Simulation summary

metathesis reaction Mo(CH3)F5 + Al(CH3)3 → Mo(CH3)2F4 + Al(CH3)2F in the gas phase; ωB97M-V//ωB97X-D3(BJ) (ωB97X-V for some structures); Eckart tunnelling correction κ for the highest-energy TS at 100 °C: 1; Eckart tunnelling correction κ for the highest-energy TS at 200 °C: 1; Eckart tunnelling correction κ for the highest-energy TS at 300 °C: 1; Eckart tunnelling correction κ for the highest-energy TS at 400 °C: 1